PET-MAD-S 1.6 (machine-learned potential) predicts that LaYO3 (P3m1) (at 1.5 GPa) has an atomic volume of 14.8 Å^3/atom.
GGA-PBEsol gives AlGaInN3 (P3m1) a Hill shear modulus of 81.97 GPa, a VRH-averaged elastic modulus E of 211.7 GPa, a C11 of 298.8 GPa, a C12 of 106.8 GPa and a C13 of 88.01 GPa.
PET-OMAD-S (machine-learned potential) predicts that OsO2 (P42/mnm) (+3% biaxial strain in the (001) plane, other dimensions held) has a min. optical phonon freq. at Γ (imag. as negative) of 145.6 cm-1.
GGA-PBEsol gives InBP2 (P-4m2) a C44 of 69.95 GPa, a VRH Poisson's ratio of 0.267, an empirical Vickers hardness estimate of 8.411 GPa, a polycrystalline P-wave velocity of 6.276 km s⁻¹, a polycrystalline shear wave velocity of 3.541 km s⁻¹ and a Debye temperature from elastic constants of 451.4 K.
WC gives AlInN2 (P3m1) an electron effective mass m* of 0.14 m_0.
Tersoff (force field) predicts that GaAs (-4.5% biaxial strain in the (001) plane) has an elastic strain energy of 42.64 meV atom⁻¹ and an average in-plane stress (tensile positive) of -7.127 GPa.
GGA-PBEsol predicts that CsAu (Pm-3m) has a bulk modulus B_0 of 15 GPa.
HSE predicts that B3 BeS has a calculated band gap of 4.07 eV. When it is measured, the band gap is 5.5 eV.
r²SCAN gives TaKO3 (Pm-3m) (-2.4% biaxial strain in the (001) plane) a mass per unit volume of 7.256 g/cc, an avg. NN distance r_NN of 2.125 Å, a shortest K–neighbor distance in the first coordination shell of 2.758 Å, a maximum first-shell bond length around potassium of 2.805 Å and a relative change in the (001) interplanar spacing of 0.922 %. Experimentally, unstrained TaKO3 (perovskite type, Pm-3m) has a density of 7.013 g/cm³ (X-ray cell volume).
GGA-PBEsol predicts that AlIn2PAs2 (I-4m2) (remark: without LO-TO splitting) has a highest-frequency Γ mode without LO–TO splitting of 354 cm-1.
GGA-PBEsol gives WTiN (R3m) (on the lattice of WMoN) a basal-plane ρλ of 9.938 10⁻¹⁶ Ω m² and a ρλ product along [001] of 7.496 10⁻¹⁶ Ω m².
LDA predicts that Al2NP (R3m) has a bulk modulus B_0 of 118 GPa.